Calculated properties

When bis(ethylbenzene)molybdenum adsorbed on a full inhibitor layer of butylphosphonic acid (bound by BuPO3H2 + OH* → PC4H10O3* + H2O; 3.4 per nm²), less one molecule per cell, on amorphous SiO₂ with 4.1 OH/nm² (in-plane cell area 1.45 nm²) is calculated with r2SCAN+rVV10 (remark: a better pose may have been missed; one patch of a glass that a learned potential made; the slab has a lower form), the nearest-neighbor distance from the molecule's H to inhibitor O is 2.44 Å, the elevation of the precursor's Mo above the highest non-hydrogen atom of the undisturbed layer is -2.0 Å and the Bader net charge of the adsorbate is 0.04 e.